Relaxed structures from a DFT study of CH2N(CH2)CH2 adsorbed on Pt(111)

They can include metastable forms and reference structures, such as a clean host or a free molecule. Learned potentials proposed many of the starting structures, and made any amorphous part.

A slab (C3H6NPt76), relaxed in rev-vdW-DF2 with the first 38 atoms held:
86
Lattice="12.1874 0 0 -6.0937 10.5546 0 0 0 22.5" pbc="T T F"
Pt 0 0 6
Pt 4.811 0.555 6
Pt 9.622 1.111 6
Pt 2.245 1.667 6
Pt 7.056 2.222 6
Pt -0.321 2.777 6
Pt 4.49 3.333 6
Pt 9.301 3.889 6
Pt 1.924 4.444 6
Pt 6.735 5 6
Pt -0.641 5.555 6
Pt 4.169 6.111 6
Pt -3.207 6.666 6
Pt 1.604 7.222 6
Pt 6.414 7.777 6
Pt -0.962 8.333 6
Pt 3.849 8.888 6
Pt -3.528 9.444 6
Pt 1.283 9.999 6
Pt 3.207 0.37 8.283
Pt 8.018 0.926 8.283
Pt 0.641 1.481 8.283
Pt 5.452 2.037 8.283
Pt 10.263 2.592 8.283
Pt 2.886 3.148 8.283
Pt 7.697 3.703 8.283
Pt 0.321 4.259 8.283
Pt 5.132 4.814 8.283
Pt -2.245 5.37 8.283
Pt 2.566 5.925 8.283
Pt 7.377 6.481 8.283
Pt 0 7.036 8.283
Pt 4.811 7.592 8.283
Pt -2.566 8.147 8.283
Pt 2.245 8.703 8.283
Pt -5.132 9.258 8.283
Pt -0.321 9.814 8.283
Pt 4.49 10.369 8.283
Pt 1.61 0.186 10.537
Pt 11.223 1.296 10.535
Pt 1.289 2.959 10.54
Pt -1.286 4.071 10.528
Pt 0.97 5.735 10.533
Pt -1.602 6.848 10.534
Pt 3.213 7.398 10.529
Pt -4.168 7.96 10.541
Pt 0.645 8.518 10.535
Pt 5.454 9.068 10.534
Pt -1.917 9.633 10.53
Pt 2.887 10.184 10.54
Pt 6.425 0.758 10.564
Pt 3.866 1.866 10.563
Pt 8.643 2.407 10.566
Pt 6.099 3.518 10.632
Pt 3.546 4.612 10.566
Pt 8.325 5.181 10.565
Pt 5.785 6.278 10.565
Pt 0.007 0.009 12.829
Pt 4.812 0.54 12.819
Pt 9.65 1.107 12.834
Pt 2.239 1.661 12.832
Pt -0.311 2.784 12.83
Pt 9.332 3.897 12.817
Pt 1.911 4.46 12.834
Pt -0.632 5.563 12.829
Pt 4.163 6.136 12.819
Pt -3.181 6.686 12.833
Pt 1.609 7.225 12.83
Pt 6.419 7.809 12.834
Pt -0.952 8.336 12.83
Pt 3.855 8.894 12.831
Pt -3.521 9.452 12.83
Pt 1.293 9.981 12.833
Pt 7.099 2.179 12.966
Pt 4.441 3.333 12.967
Pt 6.765 5.064 12.961
C 6.939 2.404 15.06
C 4.716 3.371 15.059
C 6.664 4.813 15.057
N 6.107 3.53 15.29
H 6.485 1.484 15.445
H 4.353 2.412 15.445
H 7.953 2.57 15.442
H 4.145 4.226 15.441
H 7.691 4.882 15.436
H 6.016 5.609 15.441

A slab (C3H6NPt76), relaxed in rev-vdW-DF2 with the first 38 atoms held:
86
Lattice="12.1874 0 0 -6.0937 10.5546 0 0 0 22.5" pbc="T T F"
Pt 0 0 6
Pt 4.811 0.555 6
Pt 9.622 1.111 6
Pt 2.245 1.667 6
Pt 7.056 2.222 6
Pt -0.321 2.777 6
Pt 4.49 3.333 6
Pt 9.301 3.889 6
Pt 1.924 4.444 6
Pt 6.735 5 6
Pt -0.641 5.555 6
Pt 4.169 6.111 6
Pt -3.207 6.666 6
Pt 1.604 7.222 6
Pt 6.414 7.777 6
Pt -0.962 8.333 6
Pt 3.849 8.888 6
Pt -3.528 9.444 6
Pt 1.283 9.999 6
Pt 3.207 0.37 8.283
Pt 8.018 0.926 8.283
Pt 0.641 1.481 8.283
Pt 5.452 2.037 8.283
Pt 10.263 2.592 8.283
Pt 2.886 3.148 8.283
Pt 7.697 3.703 8.283
Pt 0.321 4.259 8.283
Pt 5.132 4.814 8.283
Pt -2.245 5.37 8.283
Pt 2.566 5.925 8.283
Pt 7.377 6.481 8.283
Pt 0 7.036 8.283
Pt 4.811 7.592 8.283
Pt -2.566 8.147 8.283
Pt 2.245 8.703 8.283
Pt -5.132 9.258 8.283
Pt -0.321 9.814 8.283
Pt 4.49 10.369 8.283
Pt 1.605 0.183 10.537
Pt 11.223 1.296 10.535
Pt 3.856 1.851 10.536
Pt 1.281 2.962 10.534
Pt 3.535 4.624 10.536
Pt 0.961 5.737 10.533
Pt -1.603 6.848 10.536
Pt 3.214 7.399 10.534
Pt -4.168 7.957 10.536
Pt 0.647 8.521 10.535
Pt 5.455 9.065 10.535
Pt -1.917 9.631 10.536
Pt 2.889 10.185 10.536
Pt 6.429 0.759 10.557
Pt 8.655 2.419 10.601
Pt 6.115 3.518 10.601
Pt -1.301 4.071 10.558
Pt 8.337 5.171 10.603
Pt 5.788 6.275 10.558
Pt 0.013 0.004 12.831
Pt 4.809 0.553 12.829
Pt 9.646 1.091 12.821
Pt 2.248 1.67 12.829
Pt -0.298 2.778 12.83
Pt 4.471 3.335 12.821
Pt 1.928 4.454 12.831
Pt -0.621 5.567 12.831
Pt 4.163 6.124 12.832
Pt -3.189 6.7 12.822
Pt 1.611 7.225 12.829
Pt 6.418 7.798 12.832
Pt -0.95 8.34 12.83
Pt 3.856 8.887 12.832
Pt -3.521 9.457 12.831
Pt 1.291 9.988 12.832
Pt 7.046 2.178 12.973
Pt 9.357 3.899 12.97
Pt 6.711 5.047 12.973
C 7.153 2.423 15.066
C 9.098 3.871 15.066
C 6.873 4.832 15.068
N 7.708 3.708 15.304
H 7.805 1.628 15.448
H 6.128 2.351 15.447
H 9.673 3.019 15.446
H 5.859 4.665 15.448
H -2.727 4.833 15.445
H 7.325 5.755 15.449
